crystal	space group	functional	electronic density of states near the Fermi level (within about 0.4 eV) [states/eV per atom]
orthorhombic OsOBr₂	Immm	r2SCAN+D3(BJ)	0.264
Ca2HfPt4Ga3	P-4m2	r2SCAN+SOC	0.474